Simulation summary

1. Ba$_3$Pa$_2$PuAs$_6$ [C2/m, No. 12]: r2SCAN+rVV10 sizes of spin moments (with spin-orbit coupling, Pa) 0.15 μB, sizes of spin moments (with spin-orbit coupling, Pu) 4.66 μB, net spin moment (with spin-orbit coupling) 5.38 μB per formula unit
2. Cu$_6$IrO$_8$Br [Fm$\bar{3}$m, No. 225]: r²SCAN sizes of spin moments (with spin-orbit coupling, Cu) 0.56 μB